Calculations on LiSbF6 (space group R-3) with r²SCAN yield an ε_∞ of 2.03, a frequency of the lowest-lying optic mode at the zone centre of 103 cm-1 and a maximum phonon frequency ω_max at Γ (with NAC) of 700 cm-1.